Formula	System	Method	Remark	Result
TiO2:In,H (rutile, 2 In_Ti + 2 H_i in 8 f.u.)	lowest arrangement found, stress-free, space group Ima2, the ideal rutile cell's axes a ≤ b	GGA-PBEsol	not checked against measurements; undoped rutile TiO2 comes out much too soft; includes local shifts around the defects	average Ti polar off-centering along a 0.051 angstrom; mean Ti polar displacement along the b axis 0.051 angstrom; average c-axis polar displacement of titanium atoms 0.000 angstrom; ionic polarisation using formal charges 9.7 μC/cm2
elementary step SiBrCH3* + * → CH3* + SiBr* on tetragonal MoSi2(112) with Si termination	-	RPBE//rev-vdW-DF2	the surface itself rearranges	activation barrier relative to the adsorbed reactant 1.26 eV